BaSrZr2O6 in Cmmm by rigid-ion Morse (force field) → ΔE (vs. I-42m phase) -0.47 meV atom⁻¹
Cu2HgSnS4 in I-4, no. 82 by r2SCAN meta-GGA → ΔE (vs. I-42m phase) 3.56 meV atom⁻¹